Compound & Space group & Method & Result \\
\hline
SrCaCu$_4$O$_6$ & Pmm2 & DFT (r2SCAN) & unit-cell parameter a 3.968 Å; length of lattice vector b 11.09 Å; c 3.476 Å; volumetric mass density 5.190 g/cm3; average nearest-neighbor distance 1.978 Å \\
Ni$_2$AuIn & P4/mmm & DFT (r2SCAN) & unit-cell parameter a 4.009 Å; c 3.586 Å; volumetric mass density 12.36 g/cm3; average nearest-neighbor distance 2.689 Å \\